Simulation summary

Task: estimate the DFT-LDA result for ordered Mg₀.₆Zn₀.₄ in P-3m1, no. 164.
Answer: electronic density of states near the Fermi level (within about 0.2 eV) 0.233 states/eV per atom

Q: What does HSEsol give for K₂ScSbTe₃S in Pm, no. 6 (+2.4% [001] uniaxial strain, lateral dimensions fixed)?
A: The calculated lowest direct bandgap is 1.957 eV.

Q: What does HSE06 hybrid DFT give for Ti4ZrMo3C4 in R3m?
A: The E_f is -0.47 eV per atom.

Q: What does r2SCAN meta-GGA give for CdPtSn₂O₆ in Cmmm, no. 65 (under 3 GPa pressure)?
A: The V/N is 12.4 Å^3/atom.

Q: What does r2SCAN meta-GGA give for NbIrSn in F-43m, no. 216 (+1.6% (001) biaxial strain)?
A: The ρ is 11.05 g/cm^3, the avg. NN distance rNN is 2.702 Å, the shortest Nb–neighbor distance in the first coordination shell is 2.702 Å, the maximum distance from Nb to its first-shell neighbors is 2.702 Å and the relative change in the (001) interplanar spacing is -1.500 %.

Task: estimate the r2SCAN meta-GGA result for Sn₃Ge₈Pb in P3m1, no. 156 (-0.75% (11-20) biaxial strain).
Answer: V/N 27.0 Å^3/atom

Task: estimate the HSE06 hybrid DFT result for La₃SnO in Pm-3m, no. 221 (-0.8% (001) biaxial strain) (remark: without LO-TO splitting).
Answer: ω_max(Γ) 365 cm-1

Task: estimate the DFT (PBEsol) result for Ce3SnO8 in Pm-3m.
Answer: electron band mass 0.39 m_e